DFT results

formula, symmetry, system, theory, result, observed
V-Al compound VAl₄, "P2₁/m, No. 11", -, DFT-r2SCAN, mean surface energy of the equilibrium morphology 1.22 J m⁻²; Wulff area ratio A_{hkl}/A_total for the dominant form 40 %; flatness of the equilibrium crystal habit 1.59; degree of elongation of the equilibrium particle shape 1.04; sphericity Ψ of the equilibrium particle shape 0.84; formation energy E_f of 5 nm NPs -0.078 eV/atom, -
thorium niobium carbide ThNbC₂, "Pnma, No. 62", -, DFT-r2SCAN, mean surface energy of the equilibrium morphology 1.97 J m⁻²; Wulff area ratio A_{hkl}/A_total for the dominant form 21 %; flatness of the equilibrium crystal habit 1.04; degree of elongation of the equilibrium particle shape 1.02; sphericity Ψ of the equilibrium particle shape 0.96; formation energy E_f of 5 nm NPs -0.315 eV/atom, -
cesium barium oxide CsBa₂₀O₂₀, "Fmmm, No. 69", -, r²SCAN+rVV10, mean surface energy of the equilibrium morphology 0.16 J m⁻²; Wulff area ratio A_{hkl}/A_total for the dominant form 74 %; flatness of the equilibrium crystal habit 5.82; degree of elongation of the equilibrium particle shape 1; sphericity Ψ of the equilibrium particle shape 0.56; formation energy E_f of 5 nm NPs -2.606 eV/atom, -
cesium gallium arsenide Cs₃Ga₁₃As₁₀, "R-3, No. 148", -, r²SCAN+rVV10, mean surface energy of the equilibrium morphology 0.67 J m⁻²; Wulff area ratio A_{hkl}/A_total for the dominant form 27 %; flatness of the equilibrium crystal habit 1; degree of elongation of the equilibrium particle shape 1.08; sphericity Ψ of the equilibrium particle shape 0.95; formation energy E_f of 5 nm NPs -0.304 eV/atom, -
VTlTeO₆, "P-31c, No. 163", -, DFT-r2SCAN, mean surface energy of the equilibrium morphology 0.27 J m⁻²; Wulff area ratio A_{hkl}/A_total for the dominant form 52 %; flatness of the equilibrium crystal habit 2.76; degree of elongation of the equilibrium particle shape 1; sphericity Ψ of the equilibrium particle shape 0.79; formation energy E_f of 5 nm NPs -1.514 eV/atom, -
Cu2Au3, P4132, -, DFT-r2SCAN, mean surface energy of the equilibrium morphology 1.11 J m⁻²; flatness of the equilibrium crystal habit 1; degree of elongation of the equilibrium particle shape 1; sphericity Ψ of the equilibrium particle shape 0.98; formation energy E_f of 5 nm NPs 0.110 eV/atom, Cu0.4Au0.6 (alloy): mean surface energy 0.91 J/m² (1123 K)
KCu3Cr6O12, P-62m, -, DFT-r2SCAN, mean surface energy of the equilibrium morphology 0.66 J m⁻²; Wulff area ratio A_{hkl}/A_total for the dominant form 55 %; flatness of the equilibrium crystal habit 2.55; degree of elongation of the equilibrium particle shape 1; sphericity Ψ of the equilibrium particle shape 0.78; formation energy E_f of 5 nm NPs -1.888 eV/atom, -
Zn-Al compound ZnAl, "P6₃/mmc, No. 194", face: (0 0 1), r²SCAN+rVV10, mean surface energy of the equilibrium morphology 1.10 J m⁻²; Wulff area ratio A_{hkl}/A_total for the dominant form 28 %; flatness of the equilibrium crystal habit 1; degree of elongation of the equilibrium particle shape 1.06; sphericity Ψ of the equilibrium particle shape 0.97; formation energy E_f of 5 nm NPs 0.162 eV/atom, -
MgIn4Te4, R-3m, -, r²SCAN+rVV10, mean surface energy of the equilibrium morphology 0.28 J m⁻²; Wulff area ratio A_{hkl}/A_total for the dominant form 50 %; flatness of the equilibrium crystal habit 2.18; degree of elongation of the equilibrium particle shape 1; sphericity Ψ of the equilibrium particle shape 0.82; formation energy E_f of 5 nm NPs -0.363 eV/atom, -
gallium vanadate, "I-43d, No. 220", -, DFT-r2SCAN, mean surface energy of the equilibrium morphology 0.65 J m⁻²; Wulff area ratio A_{hkl}/A_total for the dominant form 100 %; flatness of the equilibrium crystal habit 1; degree of elongation of the equilibrium particle shape 1; sphericity Ψ of the equilibrium particle shape 0.90; formation energy E_f of 5 nm NPs -2.192 eV/atom, -
Zn5Si28P4, P2/m, -, r²SCAN+rVV10, mean surface energy of the equilibrium morphology 0.46 J m⁻²; Wulff area ratio A_{hkl}/A_total for the dominant form 78 %; flatness of the equilibrium crystal habit 6.44; degree of elongation of the equilibrium particle shape 1.11; formation energy E_f of 5 nm NPs 0.129 eV/atom, -
barium nickel platinum oxide Ba₂NiPtO₆, "P-3, No. 147", -, r²SCAN+U, mean surface energy of the equilibrium morphology 0.78 J m⁻²; flatness of the equilibrium crystal habit 1, -
Rh2O3(III)-type indium(III) oxide, -, -, r²SCAN+rVV10, mean surface energy of the equilibrium morphology 1.66 J m⁻²; Wulff area ratio A_{hkl}/A_total for the dominant form 21 %; flatness of the equilibrium crystal habit 1.02; degree of elongation of the equilibrium particle shape 1.08; sphericity Ψ of the equilibrium particle shape 0.97; formation energy E_f of 5 nm NPs -1.726 eV/atom, -
Ru₄DyCsGe₂As₂, "P4/mmm, No. 123", -, DFT-r2SCAN, mean surface energy of the equilibrium morphology 0.68 J m⁻²; Wulff area ratio A_{hkl}/A_total for the dominant form 66 %; flatness of the equilibrium crystal habit 3.99; degree of elongation of the equilibrium particle shape 1; sphericity Ψ of the equilibrium particle shape 0.69; formation energy E_f of 5 nm NPs -0.463 eV/atom, -
titanium oxide Ti₃O, "P6₃22, No. 182", -, DFT-r2SCAN, mean surface energy of the equilibrium morphology 2.12 J m⁻²; flatness of the equilibrium crystal habit 1; degree of elongation of the equilibrium particle shape 1.11; sphericity Ψ of the equilibrium particle shape 0.95; formation energy E_f of 5 nm NPs -1.288 eV/atom, -
Mn-Al-Pb compound Mn₄Al₅Pb, "P4/nmm, No. 129", -, DFT-r2SCAN, mean surface energy of the equilibrium morphology 0.48 J m⁻²; Wulff area ratio A_{hkl}/A_total for the dominant form 76 %; flatness of the equilibrium crystal habit 6.27; degree of elongation of the equilibrium particle shape 1; sphericity Ψ of the equilibrium particle shape 0.56; formation energy E_f of 5 nm NPs -0.118 eV/atom, -
alpha-PbO2-type stannic oxide, -, -, DFT-r2SCAN, mean surface energy of the equilibrium morphology 1.54 J m⁻²; Wulff area ratio A_{hkl}/A_total for the dominant form 46 %; flatness of the equilibrium crystal habit 1.06; degree of elongation of the equilibrium particle shape 1.07; sphericity Ψ of the equilibrium particle shape 0.94; formation energy E_f of 5 nm NPs -1.702 eV/atom, -
La6TaO12, R-3, -, DFT-r2SCAN, mean surface energy of the equilibrium morphology 0.66 J m⁻²; Wulff area ratio A_{hkl}/A_total for the dominant form 75 %; flatness of the equilibrium crystal habit 1; degree of elongation of the equilibrium particle shape 1.11; sphericity Ψ of the equilibrium particle shape 0.86; formation energy E_f of 5 nm NPs -3.434 eV/atom, -
scandium hafnium sulfide Sc₂Hf₃S₉, "P-3m1, No. 164", -, r²SCAN+rVV10, mean surface energy of the equilibrium morphology 0.58 J m⁻²; Wulff area ratio A_{hkl}/A_total for the dominant form 34 %; flatness of the equilibrium crystal habit 2.28; degree of elongation of the equilibrium particle shape 1; sphericity Ψ of the equilibrium particle shape 0.82; formation energy E_f of 5 nm NPs -1.800 eV/atom, -
Ru₈Gd₂CsSi₄As₄, "P4/mmm, No. 123", -, DFT-r2SCAN, mean surface energy of the equilibrium morphology 0.43 J m⁻²; Wulff area ratio A_{hkl}/A_total for the dominant form 80 %; flatness of the equilibrium crystal habit 8.06; degree of elongation of the equilibrium particle shape 1; sphericity Ψ of the equilibrium particle shape 0.50, -
cesium gallium telluride Cs₂Ga₇Te, "P6₃mc, No. 186", -, r²SCAN+rVV10, mean surface energy of the equilibrium morphology 0.28 J m⁻²; Wulff area ratio A_{hkl}/A_total for the dominant form 65 %; flatness of the equilibrium crystal habit 3.52; degree of elongation of the equilibrium particle shape 1; formation energy E_f of 5 nm NPs -0.305 eV/atom, -
Cs3Sc6S10, Pm, -, r²SCAN+rVV10, mean surface energy of the equilibrium morphology 0.46 J m⁻²; Wulff area ratio A_{hkl}/A_total for the dominant form 43 %; flatness of the equilibrium crystal habit 1.59; degree of elongation of the equilibrium particle shape 1.04; sphericity Ψ of the equilibrium particle shape 0.83; formation energy E_f of 5 nm NPs -1.950 eV/atom, -
Hg₂Rh₄Mn₂MgH, "I4/mmm, No. 139", face: (0 0 1), DFT-r2SCAN, mean surface energy of the equilibrium morphology 0.75 J m⁻²; Wulff area ratio A_{hkl}/A_total for the dominant form 63 %; flatness of the equilibrium crystal habit 3.33; degree of elongation of the equilibrium particle shape 1; formation energy E_f of 5 nm NPs -0.157 eV/atom; area fraction of {001} facets in the Wulff shape 63 %, -
La₇CsGe₃Te₅, "P2₁/m, No. 11", -, DFT-r2SCAN, mean surface energy of the equilibrium morphology 0.45 J m⁻²; Wulff area ratio A_{hkl}/A_total for the dominant form 47 %; flatness of the equilibrium crystal habit 1.64; degree of elongation of the equilibrium particle shape 1; sphericity Ψ of the equilibrium particle shape 0.82; formation energy E_f of 5 nm NPs -1.411 eV/atom, -